Calculations on monoclinic HfCoNiSi2(010) surface (C2/m) (5.5 Å thick film) with MACE-MPA-0 (machine-learned potential) yield a surface energy σ of 2.22 J/m^2.
Calculations on orthorhombic Y2AlSi2(100) surface (Immm) (10.2 Å thick film) with DFT-r2SCAN yield a surface energy σ of 1.49 J/m^2.
Calculations on rhombohedral Ti2NO(11-20) surface (R-3m) (6.0 Å thick film) with SevenNet-l3i5 (machine-learned potential) yield a surface energy σ of 1.97 J/m^2.
Calculations on the (110) surface of InBi (F-43m) (19.4 Å film) with PW91 (remark: doubtful: it includes the strain energy of another functional's geometry) yield a surface energy σ of 0.30 J/m^2.
Calculations on the (11-20) surface of Mg4TeSe3 (R3m) (6.5 Å film) with SCAN (remark: doubtful: it includes the strain energy of another functional's geometry) yield a surface energy σ of 0.50 J/m^2.
Calculations on the (001) surface of CsI3 (Pnma) (5.2 Å film) with DFT-r2SCAN yield a surface energy σ of 0.09 J/m^2.
With DFT-PBE, we obtain for rhombohedral MgPb(11-20) surface (R-3m) (8.9 Å thick film) a surface energy σ of 0.50 J/m^2.
With DFT-PBE, we obtain for the (010) surface of Cd5HgS6 (Cm) (12.6 Å film) a surface energy σ of 0.34 J/m^2.
Calculations on indium antimonide-I(110) surface (4.7 Å thick film) with PBE+D3 yield a surface energy σ of 0.46 J/m^2.
With DFT-PBE, we obtain for rhombohedral RuNiGe4(11-20) surface (R-3m) (8.1 Å thick film) (remark: doubtful: it includes the strain energy of another functional's geometry) a surface energy σ of 0.87 J/m^2.
With DFT-PBE, we obtain for monoclinic CoNi4Si10(100) surface (C2/m) (11.0 Å thick film) a surface energy σ of 1.41 J/m^2.
Calculations on monoclinic Hf2SiSn(010) surface (P21/m) (5.9 Å thick film) with DFT-PBE (remark: doubtful: it includes the strain energy of another functional's geometry) yield a surface energy σ of 1.34 J/m^2.
Calculations on tetragonal K2HgO2(100) surface (I4/mmm) (7.8 Å thick film) with SevenNet-l3i5 (machine-learned potential) yield a surface energy σ of 0.29 J/m^2.
Calculations on monoclinic GeSiO4(001) surface (P21/c) (7.0 Å thick film) with PBEsol+D3 (remark: doubtful: it includes the strain energy of another functional's geometry) yield a surface energy σ of 2.21 J/m^2.
Calculations on tetragonal LiBeAs(001) surface (P4/nmm) (6.1 Å thick film) with vdW-DF-C09 yield a surface energy σ of 0.55 J/m^2.
Calculations on the (100) surface of Ga3AsSb2 (I-4m2) (8.4 Å film) with PBE+D3(BJ) (remark: doubtful: it includes the strain energy of another functional's geometry) yield a surface energy σ of 0.67 J/m^2.
With DFT-PBE, we obtain for orthorhombic TaNb2CN2(001) surface (Immm) (9.5 Å thick film) a surface energy σ of 1.65 J/m^2.
Calculations on hexagonal IrPtAu2(11-20) surface (P-6m2) (6.9 Å thick film) with SevenNet-0 (machine-learned potential) yield a surface energy σ of 1.60 J/m^2.
Calculations on the (11-20) surface of CoAg (R-3m) (9.5 Å film) with DFT-PBE yield a surface energy σ of 1.01 J/m^2.
Calculations on tetragonal PNbS4(100) surface (I-4) (5.6 Å thick film) with DFT-PBE (remark: doubtful: it includes the strain energy of another functional's geometry) yield a surface energy σ of 0.14 J/m^2.
Calculations on monoclinic IrRh2Al3(001) surface (C2/m) (19.0 Å thick film) with PET-OMat-S (machine-learned potential) yield a surface energy σ of 1.69 J/m^2.
Calculations on orthorhombic Ni2GeSi(010) surface (Pmn21) (5.3 Å thick film) with MACE-MPA-0 (machine-learned potential) yield a surface energy σ of 1.50 J/m^2.
Calculations on trigonal Fe2Ni(10-10) surface (P-3m1) (10.1 Å thick film) with PET-OMat-S (machine-learned potential) yield a surface energy σ of 2.25 J/m^2.
With DFT-PBE, we obtain for the (100) surface of Sc5AlN6 (C2/m) (6.7 Å film) a surface energy σ of 1.05 J/m^2.